DFT results

1. α-quartz silicon dioxide, hydrogen–aluminum defect pair (Hᵢ–Al(Si)), μ_tot(q = 0) = 0 μB, μ_tot(q = -1) = 1 μB: HSE06 (remark: one charge is never the lowest (negative U); such values missed their lab check) relaxation energy (charge 0, from the geometry of charge -1) 5.77 eV
2. zinc-blende ZnSe in F-43m, Ti on Zn's site, net spin 0 μB at charge +2 and 1 μB at charge +1: HISS (remark: such values missed their lab check) relaxation energy (charge +2, from the geometry of charge +1) 0.46 eV, Huang Rhys factor (charge +2, from the geometry of charge +1) 19, effective phonon energy (charge +2, along the +2/+1 configuration coordinate) 23 meV, relaxation energy (charge +1, from the geometry of charge +2) 0.49 eV, Huang Rhys factor (charge +1, from the geometry of charge +2) 20, effective phonon energy (charge +1, along the +2/+1 configuration coordinate) 23 meV
3. zircon-type hafnium orthosilicate, zinc at the hafnium position (Zn(Hf)), μ_tot(q = +1) = 1 μB, μ_tot(q = 0) = 0 μB: r2SCAN (remark: the same atoms are lower as another defect; the spin is unsure; one charge would lose its carrier to a band; from an extrapolated curve; such values missed their lab check) relaxation energy (charge +1, from the geometry of charge 0) 0.35 eV, Huang Rhys factor (charge +1, from the geometry of charge 0) 5.0
4. C (carbon) in No. 227, silicon–vacancy pair (V(C)–Si(C)), μ_tot(q = 0) = 2 μB, μ_tot(q = -1) = 1 μB: r2SCAN (remark: such values missed their lab check) relaxation energy (charge 0, from the geometry of charge -1) 0.06 eV, Huang Rhys factor (charge 0, from the geometry of charge -1) 0.53, effective phonon energy (charge 0, along the 0/-1 configuration coordinate) 104 meV, relaxation energy (charge -1, from the geometry of charge 0) 0.04 eV, Huang Rhys factor (charge -1, from the geometry of charge 0) 0.46, effective phonon energy (charge -1, along the 0/-1 configuration coordinate) 97 meV
5. α-quartz GeO2 in P3121, Mg on Ge's site, net spin 4 μB at charge +2 and 3 μB at charge +1, in a metastable form at charge +1: DD-r²SCAN (remark: it has rearranged away from the named sites; the same atoms are lower as another defect; the spin is unsure; such values missed their lab check) relaxation energy (charge +2, from the geometry of charge +1) 1.30 eV, Huang Rhys factor (charge +2, from the geometry of charge +1) 40, effective phonon energy (charge +2, along the +2/+1 configuration coordinate) 27 meV, relaxation energy (charge +1, from the geometry of charge +2) 1.42 eV, Huang Rhys factor (charge +1, from the geometry of charge +2) 37, effective phonon energy (charge +1, along the +2/+1 configuration coordinate) 33 meV
6. alpha-aluminium oxide, tantalum interstitial (Taᵢ), total spin moment of 1 μB in the 0 charge state and 2 μB in the -1 charge state, with a metastable structure in the 0 charge state: HSE06 (remark: one charge is never the lowest (negative U); the spin is unsure; such values missed their lab check) relaxation energy (charge 0, from the geometry of charge -1) 2.21 eV
7. bixbyite indium sesquioxide in No. 206, vacancy–gallium defect pair (V(In)–Ga(In)), In sites: CN = 6 to O, d_avg = 2.19 Å, and CN = 6 to O, d_avg = 2.19 Å, M = 0 μB (q = -1), 1 μB (q = -2), metastable at q = -1: HSE06 (remark: a lower electronic state was found; one charge is never the lowest (negative U); such values missed their lab check) relaxation energy (charge -1, from the geometry of charge -2) 2.66 eV
8. diamond cubic Si in Fd-3m, Au on Si's site next to interstitial Na, net spin 0 μB at charge 0 and 1 μB at charge -1, in a metastable form at charge 0: DD-r²SCAN (remark: the spin is unsure; a lower electronic state was found; such values missed their lab check) relaxation energy (charge 0, from the geometry of charge -1) 0.19 eV, Huang Rhys factor (charge 0, from the geometry of charge -1) 11, effective phonon energy (charge 0, along the 0/-1 configuration coordinate) 17 meV, relaxation energy (charge -1, from the geometry of charge 0) 0.11 eV, Huang Rhys factor (charge -1, from the geometry of charge 0) 7.9, effective phonon energy (charge -1, along the 0/-1 configuration coordinate) 14 meV
9. tetragonal strontium titanium oxide, silver at the titanium position (Ag(Ti)), μ_tot(q = -2) = 1 μB, μ_tot(q = -3) = 0 μB: DD-r²SCAN (remark: depends on the cell's size; may include a distortion of the host itself; such values missed their lab check) relaxation energy (charge -2, from the geometry of charge -3) 1.05 eV, Huang Rhys factor (charge -2, from the geometry of charge -3) 40, effective phonon energy (charge -2, along the -2/-3 configuration coordinate) 20 meV, relaxation energy (charge -3, from the geometry of charge -2) 1.02 eV, Huang Rhys factor (charge -3, from the geometry of charge -2) 39, effective phonon energy (charge -3, along the -2/-3 configuration coordinate) 20 meV
10. rutile titania, nickel at the titanium position (Ni(Ti)), μ_tot(q = +2) = 2 μB, μ_tot(q = +1) = 1 μB: HSE06 (remark: the same atoms are lower as another defect; the spin is unsure; one charge is never the lowest (negative U); depends on the cell's size; from an extrapolated curve; such values missed their lab check) relaxation energy (charge +2, from the geometry of charge +1) 1.06 eV, Huang Rhys factor (charge +2, from the geometry of charge +1) 33
11. bixbyite yttrium sesquioxide, manganese substituting for yttrium, 6-coordinate Y site, mean Y–O bond length 2.28 Å, spin-only moments 3 μB (charge +1) and 4 μB (charge 0): HISS (remark: such values missed their lab check) relaxation energy (charge +1, from the geometry of charge 0) 1.55 eV, Huang Rhys factor (charge +1, from the geometry of charge 0) 34, effective phonon energy (charge +1, along the +1/0 configuration coordinate) 42 meV, relaxation energy (charge 0, from the geometry of charge +1) 1.79 eV, Huang Rhys factor (charge 0, from the geometry of charge +1) 51, effective phonon energy (charge 0, along the +1/0 configuration coordinate) 32 meV
12. Ge₄Se₃S in No. 2, gallium at the germanium position (Ga(Ge)), ordered alloy, Wyckoff position 2i with 1 S and 2 Se neighbors at an average distance of 2.53 Å: HSE06 (remark: a charge may not be stable; unreliable, as a larger cell changes the relaxation energy greatly; not checked against measurements) relaxation energy (electron capture at charge 0) 0.42 eV, mean phonon energy (electron capture at charge 0) 23 meV
13. monoclinic hafnium dioxide, tungsten interstitial (Wᵢ), μ_tot(q = 0) = 0 μB, μ_tot(q = -1) = 1 μB: DD-r²SCAN (remark: the spin is unsure; a lower electronic state was found; such values missed their lab check) relaxation energy (charge 0, from the geometry of charge -1) 1.07 eV, Huang Rhys factor (charge 0, from the geometry of charge -1) 37, effective phonon energy (charge 0, along the 0/-1 configuration coordinate) 23 meV, effective phonon energy (charge -1, along the 0/-1 configuration coordinate) 22 meV
14. Si₂N₂O (disilicon dinitride oxide) in No. 36, oxygen on the nitrogen site (O(N)), total spin moment of 0 μB in the -1 charge state and 1 μB in the -2 charge state, with a metastable structure in the -2 charge state: HISS (remark: one charge is never the lowest (negative U); such values missed their lab check) relaxation energy (charge -1, from the geometry of charge -2) 1.93 eV, Huang Rhys factor (charge -1, from the geometry of charge -2) 50, effective phonon energy (charge -1, along the -1/-2 configuration coordinate) 35 meV, effective phonon energy (charge -2, along the -1/-2 configuration coordinate) 31 meV, emission width at 0 K (hole capture at charge -2) 0.68 eV
15. cubic cadmium telluride, vacancy on the cadmium sublattice (V(Cd)), μ_tot(q = 0) = 0 μB, μ_tot(q = -1) = 1 μB: HISS (remark: one charge is never the lowest (negative U); such values missed their lab check) relaxation energy (charge -1, from the geometry of charge 0) 1.57 eV
16. 4H-silicon carbide, vacancy–germanium defect pair (V(C)–Ge(Si)), hk configuration, Si(h) and C(k) sites, total magnetic moment 0 μ_B for q = +2 and 1 μ_B for q = +1: HISS (remark: such values missed their lab check) relaxation energy (charge +2, from the geometry of charge +1) 0.68 eV, Huang Rhys factor (charge +2, from the geometry of charge +1) 17, effective phonon energy (charge +2, along the +2/+1 configuration coordinate) 37 meV, relaxation energy (charge +1, from the geometry of charge +2) 0.53 eV, Huang Rhys factor (charge +1, from the geometry of charge +2) 13, effective phonon energy (charge +1, along the +2/+1 configuration coordinate) 36 meV
17. ceria (cerium(IV) oxide), scandium at the cerium position (Sc(Ce)), μ_tot(q = 0) = 1 μB, μ_tot(q = -1) = 0 μB: HSE06 (remark: from an extrapolated curve; such values missed their lab check) relaxation energy (charge 0, from the geometry of charge -1) 1.05 eV, Huang Rhys factor (charge 0, from the geometry of charge -1) 33
18. zinc-blende gallium(III) phosphide, phosphorus self-interstitial (Pᵢ), μ_tot(q = 0) = 1 μB, μ_tot(q = -1) = 0 μB: DD-r²SCAN (remark: such values missed their lab check) relaxation energy (charge 0, from the geometry of charge -1) 0.30 eV, Huang Rhys factor (charge 0, from the geometry of charge -1) 23, effective phonon energy (charge 0, along the 0/-1 configuration coordinate) 12 meV, relaxation energy (charge -1, from the geometry of charge 0) 0.30 eV, Huang Rhys factor (charge -1, from the geometry of charge 0) 17, effective phonon energy (charge -1, along the 0/-1 configuration coordinate) 17 meV
19. wurtzite GaN in P63mc, Li on Ga's site next to Mg on Ga's site, net spin 1 μB at charge 0 and 2 μB at charge -1, in a metastable form at charge -1: HISS (remark: a lower electronic state was found; such values missed their lab check) relaxation energy (charge 0, from the geometry of charge -1) 1.11 eV, Huang Rhys factor (charge 0, from the geometry of charge -1) 38, effective phonon energy (charge 0, along the 0/-1 configuration coordinate) 27 meV, relaxation energy (charge -1, from the geometry of charge 0) 1.16 eV, Huang Rhys factor (charge -1, from the geometry of charge 0) 37, effective phonon energy (charge -1, along the 0/-1 configuration coordinate) 29 meV
20. zinc-blende boron phosphide, tantalum at the boron position (Ta(B)): DD-RSH-CAM (remark: a charge may not be stable; unreliable, as a larger cell changes the relaxation energy greatly) relaxation energy (electron capture at charge +1) 0.43 eV
21. InGaZnO₄ (IGZO) in No. 10, oxygen–tungsten defect pair (Oᵢ–W(In)), ordered-cation cell, In site, coordination number 6 (O), d_avg = 2.19 Å, M = 1 μB (q = +2), M = 0 μB (q = +1), metastable at q = +2: HISS (remark: one charge is never the lowest (negative U); such values missed their lab check) relaxation energy (charge +2, from the geometry of charge +1) 1.57 eV, Huang Rhys factor (charge +2, from the geometry of charge +1) 76, effective phonon energy (charge +2, along the +2/+1 configuration coordinate) 18 meV, relaxation energy (charge +1, from the geometry of charge +2) 1.87 eV, Huang Rhys factor (charge +1, from the geometry of charge +2) 76, effective phonon energy (charge +1, along the +2/+1 configuration coordinate) 22 meV
22. MgO (magnesia) in No. 225, palladium at the magnesium position (Pd(Mg)), μ_tot(q = 0) = 2 μB, μ_tot(q = -1) = 1 μB: HSE06 (remark: such values missed their lab check) relaxation energy (charge 0, from the geometry of charge -1) 1.34 eV, Huang Rhys factor (charge 0, from the geometry of charge -1) 20, effective phonon energy (charge 0, along the 0/-1 configuration coordinate) 59 meV, relaxation energy (charge -1, from the geometry of charge 0) 1.38 eV, Huang Rhys factor (charge -1, from the geometry of charge 0) 21, effective phonon energy (charge -1, along the 0/-1 configuration coordinate) 60 meV
23. HfZrO₄ (HZO) in No. 7, hydrogen–carbon defect pair (Hᵢ–C(O)), O site, 2 Hf + 2 Zr neighbours at a mean 2.19 Å, net moment 1 μB at charge -2 and 0 μB at charge -3, metastable form at charge -2: r2SCAN (remark: one charge is never the lowest (negative U); such values missed their lab check) relaxation energy (charge -2, from the geometry of charge -3) 0.88 eV, Huang Rhys factor (charge -2, from the geometry of charge -3) 23, effective phonon energy (charge -2, along the -2/-3 configuration coordinate) 31 meV, relaxation energy (charge -3, from the geometry of charge -2) 0.92 eV, Huang Rhys factor (charge -3, from the geometry of charge -2) 23, effective phonon energy (charge -3, along the -2/-3 configuration coordinate) 32 meV
24. rutile SnO2 in P42/mnm, vacancy of Sn, net spin 0 μB at charge 0 and 1 μB at charge -1, in a metastable form at charge 0: HISS (remark: the same atoms are lower as another defect; a lower electronic state was found; such values missed their lab check) relaxation energy (charge 0, from the geometry of charge -1) 2.17 eV
25. orthorhombic antimony(III) selenide in No. 62, boron interstitial (Bᵢ): r²SCAN+rVV10 with HSE06 band edges (remark: a lower state may be missing; unreliable, as a larger cell changes the relaxation energy greatly) relaxation energy (hole capture at charge +2) 0.28 eV, mean phonon energy (hole capture at charge +2) 11 meV
26. cubic calcium fluoride, vacancy on the calcium sublattice (V(Ca)), μ_tot(q = 0) = 0 μB, μ_tot(q = -1) = 1 μB: DD-r²SCAN (remark: a lower electronic state was found; such values missed their lab check) relaxation energy (charge 0, from the geometry of charge -1) 4.62 eV, relaxation energy (charge -1, from the geometry of charge 0) 6.35 eV
27. β-silicon nitride in No. 176, oxygen–oxygen defect pair (Oᵢ–Oᵢ), total spin moment of 0 μB in the -2 charge state and 1 μB in the -3 charge state, with a metastable structure in the -2 charge state: HISS (remark: a lower electronic state was found; one charge is never the lowest (negative U); the pair isn't bound at some charges; such values missed their lab check) relaxation energy (charge -2, from the geometry of charge -3) 3.03 eV, Huang Rhys factor (charge -2, from the geometry of charge -3) 45, effective phonon energy (charge -2, along the -2/-3 configuration coordinate) 64 meV, effective phonon energy (charge -3, along the -2/-3 configuration coordinate) 43 meV, emission width at 0 K (hole capture at charge -3) 0.49 eV
28. monoclinic zirconium oxide, arsenic at the oxygen position (As(O)), O site, CN = 3 (Zr), d_avg = 2.09 Å, M = 0 μB (q = +1), 1 μB (q = 0), metastable at q = +1: DD-r²SCAN (remark: it has rearranged away from the named sites; a lower electronic state was found; one charge is never the lowest (negative U); such values missed their lab check) relaxation energy (charge +1, from the geometry of charge 0) 1.83 eV, Huang Rhys factor (charge +1, from the geometry of charge 0) 47, effective phonon energy (charge +1, along the +1/0 configuration coordinate) 36 meV, relaxation energy (charge 0, from the geometry of charge +1) 1.60 eV, Huang Rhys factor (charge 0, from the geometry of charge +1) 63, effective phonon energy (charge 0, along the +1/0 configuration coordinate) 22 meV
29. zinc-blende SiGe in F-43m, P on Si's site next to a vacancy of Si, an ordered alloy, net spin 2 μB at charge -1 and 1 μB at charge -2: HISS (remark: the same atoms are lower as another defect; the spin is unsure; such values missed their lab check) relaxation energy (charge -1, from the geometry of charge -2) 0.23 eV, Huang Rhys factor (charge -1, from the geometry of charge -2) 18, effective phonon energy (charge -1, along the -1/-2 configuration coordinate) 13 meV, relaxation energy (charge -2, from the geometry of charge -1) 0.19 eV, Huang Rhys factor (charge -2, from the geometry of charge -1) 16, effective phonon energy (charge -2, along the -1/-2 configuration coordinate) 12 meV
30. rhombohedral lanthanum aluminum oxide, nickel at the aluminum position (Ni(Al)), μ_tot(q = 0) = 1 μB, μ_tot(q = -1) = 2 μB: DD-r²SCAN (remark: such values missed their lab check) relaxation energy (charge 0, from the geometry of charge -1) 1.16 eV, Huang Rhys factor (charge 0, from the geometry of charge -1) 24, effective phonon energy (charge 0, along the 0/-1 configuration coordinate) 43 meV, relaxation energy (charge -1, from the geometry of charge 0) 1.36 eV, Huang Rhys factor (charge -1, from the geometry of charge 0) 27, effective phonon energy (charge -1, along the 0/-1 configuration coordinate) 44 meV
31. hexagonal lanthanum(III) oxide in No. 164, bismuth at the lanthanum position (Bi(La)), total spin moment of 0 μB in the 0 charge state and 1 μB in the -1 charge state, with a metastable structure in the 0 charge state: HISS (remark: one charge is never the lowest (negative U); from an extrapolated curve; such values missed their lab check) relaxation energy (charge -1, from the geometry of charge 0) 1.72 eV, Huang Rhys factor (charge -1, from the geometry of charge 0) 67
32. wurtzite aluminum nitride in No. 186, hydrogen–magnesium defect pair (Hᵢ–Mg(Al)), μ_tot(q = -1) = 1 μB, μ_tot(q = -2) = 0 μB: r2SCAN (remark: one charge is never the lowest (negative U); the pair isn't bound at some charges; such values missed their lab check) relaxation energy (charge -1, from the geometry of charge -2) 1.10 eV, Huang Rhys factor (charge -1, from the geometry of charge -2) 17, effective phonon energy (charge -1, along the -1/-2 configuration coordinate) 60 meV, relaxation energy (charge -2, from the geometry of charge -1) 1.45 eV, Huang Rhys factor (charge -2, from the geometry of charge -1) 19, effective phonon energy (charge -2, along the -1/-2 configuration coordinate) 74 meV